Computed values

Calculations on the Ge(GeH₃)F₂-GeH₃ + F⁻ reaction in water (Ge-Ge cleavage, Ge cluster model) (3 added explicit waters, c(etchant) = 1 mol/L, along the associative path) with PBE0-D3(BJ)/SMD//B3LYP-D4 (remark: this method missed its lab check) yield a relative Gibbs energy of the pre-reactive complex (25 °C, separated reactants as zero) of 33.3 kJ mol⁻¹, a ΔG of the first intermediate (adduct) vs. separated reactants at 25 °C of 20.7 kJ mol⁻¹, a relative free energy of TS2 at 25 °C (Ge-O bond formation, separated reactants taken as zero) of 72.4 kJ mol⁻¹, a G_rel of intermediate 2 (adduct, 25 °C, reference: reactants at infinite separation) of 68.0 kJ mol⁻¹, a Gibbs energy of the third transition state relative to the separated reactants (Ge-Ge breaks, 25 °C) of 132.5 kJ/mol and a ΔG(isolated reactants → IM3) at 25 °C (bond broken and new group on the center in IM3) of 118.1 kJ mol⁻¹.

Calculations on aqueous-phase silicon–nitrogen bond scission by HF with H₃O⁺ participation in silicon oxynitride modeled as the Si(OSiH₃)₃-NHSiH₃ cluster (associative mechanism, 3 additional explicit waters, preformed etchant complex at 1 mol/L) with r²SCAN-D4/SMD//B3LYP-D4 (remark: this method missed its lab check) yield a relative Gibbs energy of the pre-reactive complex (25 °C, separated reactants as zero) of 25.2 kJ mol⁻¹, a ΔG(separated reactants → TS1) for Si-F formation with 2 H transfers at 25 °C of 40.0 kJ mol⁻¹, a ΔG of the adduct intermediate with respect to the separate reactants at 25 °C of -4.0 kJ mol⁻¹, a free energy of the second transition state (Si–N bond breaking) relative to the isolated reactants at 25 °C of 10.4 kJ mol⁻¹ and a G(product complex) − G(separated reactants) at 25 °C of -36.6 kJ mol⁻¹.

Calculations on Si-H bond oxidation by H₂O₂ in aqueous solution (Si cluster model Si(SiH₃)₃-H) (microsolvated by 3 additional H2O, c(etchant) = 1 mol/L, oxidation in multiple steps) with ωB97M-V/C-PCM//B3LYP-D4 (remark: this method missed its lab check) yield a relative Gibbs energy of the pre-reactive complex (25 °C, separated reactants as zero) of 33.0 kJ mol⁻¹, a ΔG(separated reactants → TS1) for Si-O formation with 2 H transfers at 25 °C of 123.1 kJ mol⁻¹, a ΔG of the adduct intermediate with respect to the separate reactants at 25 °C of 121.3 kJ mol⁻¹, a relative free energy ΔG of transition state 2 (H–O formation with rupture of Si–H and O–O) at 25 °C with the separated reactants taken as zero of 154.8 kJ mol⁻¹ and a G(product complex) − G(separated reactants) at 25 °C of -375.3 kJ mol⁻¹.

With LC-ωPBE-D3(BJ)/SMD//B3LYP-D4, we obtain for the aqueous oxidation of the Si-H bond of SiH(SiH3)2-H (a cluster model of silicon) by H2O2 with HF (3 further explicit waters, etchant at 1 mol/L, its parts already together, one-step oxidation) (remark: this method missed its lab check) a relative Gibbs energy of the pre-reactive complex (25 °C, separated reactants as zero) of 24.7 kJ mol⁻¹, a ΔG‡ vs separated reactants (Si–O and H–O formation, Si–H and O–O cleavage, transfer of 2 H, 25 °C) of 187.3 kJ mol⁻¹ and a G(product complex) − G(separated reactants) at 25 °C of -389.5 kJ mol⁻¹.

With r²SCAN-D4/SMD//B3LYP-D4, we obtain for the aqueous cleavage of the Si-Si bond of Si(SiH3)(PH2)(OH)-SiH3 (a cluster model of silicon with phosphorus) by OH⁻ (3 added explicit waters, c(etchant) = 1 mol/L, along the associative path) (remark: this method missed its lab check) a relative Gibbs energy of the pre-reactive complex (25 °C, separated reactants as zero) of -23.2 kJ mol⁻¹, a Gibbs free energy of the first transition state (Si-O bond formation) relative to the separated reactants at 25 °C of 38.5 kJ mol⁻¹, a ΔG of the first intermediate (adduct) vs. separated reactants at 25 °C of 3.8 kJ mol⁻¹, a G(TS2) − G(separated reactants) for the Si–Si bond-breaking step at 25 °C of 25.4 kJ mol⁻¹, a second-intermediate free energy referenced to the free reactants (bond broken, entering group bonded to the centre, 25 °C) of -3.4 kJ mol⁻¹ and a ΔG‡ for H transfer via TS3 measured from the separated reactants at 25 °C of -7.7 kJ mol⁻¹.

With ωB97M-V/C-PCM//B3LYP-D4, we obtain for the aqueous cleavage of the Si-O bond of Si(CH3)(OCH3)(CH2OC(O)(C(CH3)(=CH2)))-OCH3 by OH⁻ (3 further explicit waters, etchant at 1 mol/L, associative path) (remark: this method missed its lab check) a relative Gibbs energy of the pre-reactive complex (25 °C, separated reactants as zero) of 36.3 kJ mol⁻¹, a Gibbs free energy of the first transition state (Si-O bond formation) relative to the separated reactants at 25 °C of 55.9 kJ mol⁻¹, a ΔG of the adduct intermediate with respect to the separate reactants at 25 °C of 25.4 kJ mol⁻¹, a free energy of the second transition state (Si–O bond breaking) relative to the isolated reactants at 25 °C of 41.2 kJ mol⁻¹ and a G(product complex) − G(separated reactants) at 25 °C of -10.1 kJ mol⁻¹.

With DLPNO-CCSD(T)/CBS//B3LYP-D4 plus ωB97M-V/SMD solvation, we obtain for the Si-N bond-breaking reaction in wet etching of silicon nitride by aqueous F⁻ (cluster model Si(OH)₃-NHSiH₃) (1 further explicit water, etchant at 1 mol/L, associative path) (remark: this method missed its lab check; with so few waters the separated reactants lie too high, so the etchant seems too reactive) a relative Gibbs energy of the pre-reactive complex (25 °C, separated reactants as zero) of -13.2 kJ mol⁻¹, a Gibbs free energy of the first transition state (Si-F bond formation) relative to the separated reactants at 25 °C of 6.2 kJ mol⁻¹, a ΔG of the first intermediate (adduct) vs. separated reactants at 25 °C of -15.7 kJ mol⁻¹, a G_rel of intermediate 2 (adduct, 25 °C, reference: reactants at infinite separation) of 33.7 kJ mol⁻¹ and a G(product complex) − G(separated reactants) at 25 °C of -30.7 kJ mol⁻¹.

With PBE0-D3(BJ)/SMD//B3LYP-D4, we obtain for the aqueous cleavage of the Si-O bond of Si(OSi(OH)3)(OH)2-OSi(OH)3 (a cluster model of SiO2) by F⁻ (3 added explicit waters, c(etchant) = 1 mol/L, along the associative path) (remark: this method missed its lab check) a relative Gibbs energy of the pre-reactive complex (25 °C, separated reactants as zero) of -19.9 kJ mol⁻¹, a Gibbs free energy of the first transition state (Si-F bond formation) relative to the separated reactants at 25 °C of 30.6 kJ mol⁻¹, a ΔG of the adduct intermediate with respect to the separate reactants at 25 °C of 8.7 kJ mol⁻¹, a free energy of the second transition state (Si–O bond breaking) relative to the isolated reactants at 25 °C of 43.3 kJ mol⁻¹ and a G(product complex) − G(separated reactants) at 25 °C of 4.5 kJ mol⁻¹.

Calculations on the aqueous cleavage of the Si-Sn bond of Si(OH)3-SnH3 (a cluster model of SiGeSn) by F⁻ (3 further explicit waters, etchant at 1 mol/L, associative path) with PBE0-D3(BJ)/SMD//B3LYP-D4 (remark: this method missed its lab check) yield a relative Gibbs energy of the pre-reactive complex (25 °C, separated reactants as zero) of 10.4 kJ mol⁻¹, a Gibbs free energy of the first transition state (Si-F bond formation) relative to the separated reactants at 25 °C of 39.8 kJ mol⁻¹, a ΔG of the first intermediate (adduct) vs. separated reactants at 25 °C of 19.3 kJ mol⁻¹, a second-intermediate free energy referenced to the free reactants (bond broken, entering group bonded to the centre, 25 °C) of -37.5 kJ mol⁻¹, a ΔG‡ for H transfer via TS3 measured from the separated reactants at 25 °C of 1.4 kJ mol⁻¹ and a G(product complex) − G(separated reactants) at 25 °C of -52.0 kJ mol⁻¹.

With ωB97M-V/C-PCM//B3LYP-D4, we obtain for the aqueous cleavage of the Si-C bond of Si(OH)3-C(SiH3)3 (a cluster model of SiC or SiCO) by HF2⁻ (3 further explicit waters, etchant at 1 mol/L, associative path) (remark: this method missed its lab check) a relative Gibbs energy of the pre-reactive complex (25 °C, separated reactants as zero) of 2.0 kJ mol⁻¹, a Gibbs free energy of the first transition state (Si-F bond formation) relative to the separated reactants at 25 °C of 57.3 kJ mol⁻¹, a ΔG of the first intermediate (adduct) vs. separated reactants at 25 °C of 31.0 kJ mol⁻¹, a Gibbs energy of the second transition state relative to the separated reactants (Si-C breaks, 25 °C) of 83.6 kJ/mol, a second-intermediate free energy referenced to the free reactants (bond broken, entering group bonded to the centre, 25 °C) of 59.0 kJ mol⁻¹ and a G(product complex) − G(separated reactants) at 25 °C of -73.2 kJ mol⁻¹.

With ωB97M-V/SMD//B3LYP-D4, we obtain for the aqueous cleavage of the Al-O bond of Al(OH)2(H2O)-OSi(OH)3 (a cluster model of a silicate of Al) by water (helped by NH3) (3 further explicit waters, etchant at 1 mol/L, hydrolysis) (remark: this method missed its lab check; includes the metal's uptake of water; the metal may hold too few waters; forms with a further bridge, which can be much lower, were left out) a relative Gibbs energy of the pre-reactive complex (25 °C, separated reactants as zero) of -40.2 kJ mol⁻¹, an activation free energy ΔG‡ for breaking the Al-O bond at 25 °C (referenced to infinitely separated reactants) of 41.8 kJ mol⁻¹ and a G(product complex) − G(separated reactants) at 25 °C of -23.9 kJ mol⁻¹.

Calculations on the aqueous cleavage of the Si-Si bond of Si(SiH3)2(OH)-SiH3 (a cluster model of silicon) by HCl (3 further explicit waters, etchant at 1 mol/L, its parts already together, direct path with no adduct) with ωB97M-V/SMD//B3LYP-D4 (remark: this method missed its lab check) yield a relative Gibbs energy of the pre-reactive complex (25 °C, separated reactants as zero) of 14.1 kJ mol⁻¹, an activation free energy with respect to the isolated reactants at 25 °C (Si–Si scission with Si–Cl formation and 2 H transfers) of 120.3 kJ mol⁻¹ and a G(product complex) − G(separated reactants) at 25 °C of -56.7 kJ mol⁻¹.